Calculated properties

Formula, Space group, Method, Remark, Energy relative to the composition-weighted average of Ba2LaNbO6 and Ca2LaNbO6 in their C2/m forms [meV per atom]
BaCaLaNbO6, Cm, SG4, doubtful: it includes the strain energy of another functional's geometry, 11.40